DFT results

GGA-PBEsol predicts that Ti4H3F5 [P-43m, #215] (remark: doubtful: the cell and its end members may not have kept one structure) has a TiH2–TiF2 mixing energy (Fm-3m endmembers as reference) of 271.0 meV per atom.